{"compound": "Hf2Mo2CN2", "space_group": "Imm2", "method": "BEEF-vdW", "density of states within about 0.2 eV of the Fermi energy [states/eV per atom]": 0.487}
{"compound": "Mo₂Ni", "space_group": "I4/mcm", "method": "HSE06", "E_f [eV per atom]": 0.23}